formula	space group	case	functional	remark	result
vapor-phase conversion of Co(CH2CHCH2)(CO)3 and Al(C2H5)3 into Co(C2H5)(CO)3 and Al(CH2CHCH2)(C2H5)2 by exchange of ligands	-	-	ωB97M-V//ωB97X-D3(BJ)	-	Eckart tunneling factor at the highest transition state (100 °C) 1; Eckart tunneling factor at the highest transition state (200 °C) 1; Eckart tunneling factor at the highest transition state (300 °C) 1; Eckart tunneling factor at the highest transition state (400 °C) 1
4H-SiC (P63mc) with Ti on 2.78% of the C sites (1.3×10²¹ cm⁻³)	-	periodic array of neutral dopants, site beside 4 Si (quasi-cubic), at the undoped r2SCAN lattice, site symmetry m, no spin-orbit coupling	LAK on r2SCAN geometries	not checked against measurements	theoretical mean energy of the second-lowest impurity band in the gap (above the valence band edge) 1.38 eV; theoretical bottom of the second-lowest impurity band in the gap (above the valence band edge) 1.27 eV; theoretical top of the second-lowest impurity band in the gap (above the valence band edge) 1.50 eV; filling of the second-lowest impurity band in the gap 100 %; share on Ti of the second-lowest impurity band in the gap 47 %; share on Ti's neighbors of the second-lowest impurity band in the gap 22 %
a single Fe adatom at an A step (with a square microfacet) of Rh(111)	-	-	DFT (PBEsol)	-	energy at the step's foot relative to the terrace -1.020 eV
Zr(NEtMe)4 adsorbed on bare rutile SnO2(110)	-	intact molecule, surface coverage 0.58 nm^-2	RPBE-D3//r2SCAN+rVV10	not checked against measurements; the gap nearly closes, so it's sensitive to the cell and method; depends on the slab's thickness; at best metastable, as a reacted form is lower in r2SCAN+rVV10	adsorption energy (negative if bound) -2.71 eV
neutral complex [Al(C2H4NO2)3] in water	-	octahedral, singlet, ligand bound by 3 amine N and 3 carboxyl O; ligand, in any protonation state: glycinate	B3LYP-D4/C-PCM with no outer waters	-	highest harmonic wavenumber 3542 cm-1
perovskite BaTiO3 with 1 W for Ti and 1 Ba vacancy in 8 formula units	-	lowest arrangement found, stress-free, space group R3m, pseudocubic axes a ≤ b ≤ c, single domain at 0 K and fixed strain	r2SCAN+rVV10 with PBEsol's Born charges and ε∞	this method missed its lab check; seems to include a switch that may be irreversible; the cell is polar, so this may be a frozen ferroelectric's response	permittivity between fields of ±1 MV/cm (along c) 133; polarization induced by 1 MV/cm (along c, in the stiffer sense) 5.42 μC/cm²; energy density stored at 1 MV/cm (along c, in the stiffer sense) 2.32 J/cm³; polarization induced by 1 MV/cm (along c, in the softer sense) 17.97 μC/cm²; energy density stored at 1 MV/cm (along c, in the softer sense) 7.48 J/cm³
amorphous SiO2 with 4.1 OH per nm²	-	band of the Si-Cl stretch of Cl bonded to Si (one mode per cell) at the reacting site after the step O-H* + SiMe3Cl → O-SiMe2Cl* + CH4, 1.5 nm² cell	DFT (PBEsol)	one small patch, and a learned potential made the glass; the product may have lower forms	mean length of the stretching bonds 2.107 Å
monoclinic ZrO2	-	(N_O + Y_Zr) complex, charge +3, spin 1/2, on the O site with 3 Zr at a mean 2.09 Å, about C1 symmetry, nucleus: Zr with 7 O at 2.02 to 2.31 Å and 1 N at 2.62 Å, 2.62 Å from the atom with the most spin	HSE06 hybrid DFT	the isotropic part lacks core polarization	axial ⁹¹Zr hyperfine coupling b (A∥ = a + 2b) -1.06 MHz
In-Ga-Zn oxide (amorphous, 1:4:1 metal atomic ratio)	-	Ga atom (neighbours O at 1.82, 1.82, 1.88 and 1.91 Å; nearest metal Ga at 2.83 Å; 2.61 Å from the defect) at interstitial H (charge +1; as a hydroxyl; nearest metals Zn at 2.4 Å, Ga at 2.6 Å, In at 2.7 Å, Ga at 2.9 Å and Ga at 3.3 Å)	HSE06 ΔSCF on r2SCAN geometries	not checked against measurements; a learned potential made the glass; without the cell's charged background, about 0.2 eV higher per unit of positive charge	core-level Ga 2p binding-energy shift (relative to its element's mean in the defect-free film) 0.36 eV
4H-SiC	P63mc	Mg on Si's site next to Sc on Si's site, 4H polytype, charge 0, spin 3/2, on the hexagonal site of Si and the quasi-cubic site of Si, about Cs symmetry, nucleus: C with 3 Si at 1.85 to 1.86 Å and 1 Mg at 2.11 Å, 3.29 Å from the atom with the most spin, mean of 2 alike	PBEsol on HSE06 geometries	the ground state is unsure	isotropic ¹³C hyperfine coupling a 6.96 MHz; axial ¹³C hyperfine coupling b (A∥ = a + 2b) 9.35 MHz; net spin on the atom (in its Voronoi cell) 0.318 electrons
α-WB	I41/amd	-	RPBE + Boltzmann transport	the same calculation in r2SCAN missed its lab check	phonon-limited resistivity at 673 K (along a) 38.7 μΩ cm; phonon-limited resistivity at 673 K (along c) 54.6 μΩ cm; phonon-limited resistivity at 673 K (averaged over directions) 42.9 μΩ cm
amorphous In-Ga-O with In:Ga = 2:1	-	In atom (bonded to 5 O; to 6 O without the defect; 2.35 Å from the defect) at an O vacancy holding one H (charge -1; as H on metal; the missing O was bonded to 2 In and 1 Ga; nearest metals Ga at 1.9 Å, In at 2.1 Å, In at 2.3 Å, In at 3.2 Å and Ga at 3.3 Å)	r2SCAN meta-GGA	such values missed their lab check, which had only other elements; a learned potential made the glass; metals trap two of the electrons, and in HSE06 such forms are almost never as stable as charge +1	quadrupole coupling C_Q of ¹¹⁵In 187 MHz; field-gradient asymmetry η 0.88
tetragonal P42/nmc phase of HfO2 with Al (3.12% of cation sites) and Y (3.12% of cation sites), charge-balanced by vacancies on 1.56% of the O sublattice	-	0 GPa, Hf30AlYO63 quasirandom supercell, single configuration	r2SCAN+rVV10	the tetragonal cell is distorted, and is tetragonal only on average	mean Born effective charge of Al 2.96 e; mean Born effective charge of Hf 5.18 e; mean Born effective charge of Y 3.97 e; mean Born effective charge of O -2.58 e
Ruddlesden-Popper form of Sr5Sn4O13	-	fully relaxed, space group Cmc2_1, axes of the ideal Ruddlesden-Popper cell with a ≤ b	PBEsol on r2SCAN+rVV10 geometries	not checked against measurements	mean Born effective charge of Sr along a 2.48 e; mean Born effective charge of Sr along b 2.48 e; mean Born effective charge of Sr along c 2.58 e; mean Born effective charge of Sn along a 4.28 e; mean Born effective charge of Sn along b 4.28 e; mean Born effective charge of Sn along c 4.04 e
borophosphosilicate glass (Si28B6P4O75, B:P:Si = 3:2:14)	-	reaction P=O + H2 → P(H)-OH of one molecule with one P=O bond, at one 1.46 Å bond picked for a low transition state, with the attacked P bonded to O at 1.46, O at 1.56, O at 1.57 and O at 1.58 Å, and the double bond's O to 1 P	r2SCAN on r2SCAN+rVV10 geometries	barely checked against measurements; the glass is a bond-switching model; other bonds change too; probably about 0.2 eV too low, to judge by coupled cluster on molecules; the highest of 2 saddles	transition-state energy (relative to the free gas and the empty glass) 1.54 eV; activation barrier (from the molecule's lowest state beside the bond) 1.24 eV
Y2O3 (amorphous)	-	one He atom, at one cell's bottleneck, in a ring of 4 Y and 4 O atoms, centred 2.01 Å from the nearest atom of the undisturbed glass, closest contact He to O 2.20 Å	r2SCAN+rVV10	not checked against measurements; a learned potential made the glass	barrier to permeation (highest point of the easiest path through the glass, relative to the free gas) 0.66 eV; barrier to diffusion (highest point of the easiest path through the glass, relative to the lowest site) 0.52 eV; zero-point correction to the barrier to permeation 0.05 eV